Q: What does DFT-PBEsol give for Cu8In6Sn6BiSb3 (Pm)?
A: The mean atomic volume is 21.7 Å3/atom.

Q: What does DFT-HSE06 give for MgZn3SSe3 (P3m1)?
A: The mean atomic volume is 23.1 Å3/atom.